First-principles data

At the r2SCAN+U level, LiCoSbO$_{4}$ [Imma, orthorhombic] shows an E(lowest collinear) − E(spin spiral) of 0.0 meV per magnetic atom, a twist rate of the spin spiral of 0 ° per nm, an angle away from parallel or antiparallel alignment for the spiral's nearest rotating spins of 0.00 degrees and a proportion of the spin-twist energy penalty cancelled by competing interactions of 80 %.